Simulation summary

Crystal, Symmetry, Method, Result
cesium lithium copper telluride Cs3Li2CuTe3, Cmme, HSE06, calculated VBM–CBM gap 2.78 eV
magnesium mercury beryllium sulfide Mg8Hg23BeS32, P-42m, HSEsol, ρ 6.34 g cm⁻³; energy relative to the most stable decomposition products 27 meV atom⁻¹